formula & system & theory & remark & E_elec(RC) rel. to isolated reactants [kJ mol⁻¹] & E_el(TS1, Si-O formation) − E_el(separated reactants) [kJ mol⁻¹] & electronic energy of adduct IM1 with respect to the separated reactants [kJ mol⁻¹] & E_elec(TS2, Si–Ge breaking and H transfer) − E_elec(separated reactants) [kJ mol⁻¹] & electronic energy of IM2 (bond cleaved, new group attached to the centre) with respect to the isolated reactants [kJ mol⁻¹] & ΔE‡ of TS3 for 2 H transfers, measured from the separated reactants [kJ mol⁻¹] \\
\hline
hydrolytic cleavage of the silicon–germanium bond of the SiGe model compound Si(OH)3-GeH3 facilitated by aqueous H3PO4 & 3 further explicit waters, etchant at 1 mol/L, associative path & ωB97M-V/SMD//B3LYP-D4 & this method missed its lab check & -45.4 & -8.9 & -9.8 & 26.7 & 5.0 & 18.2 \\